DFT results

Cs2LiCoC6N6 (No. 225), neutral native C interstitial, 32-atom cell; HSE; theoretical largest spacing between adjacent energy levels near the Fermi level 3.699 eV; theoretical energy separation between the highest filled and lowest empty states 3.699 eV; net spin magnetic moment per cell 2 μ_B
TaVPd10 (No. 12); BEEF-vdW; ΔHf -0.3 eV atom⁻¹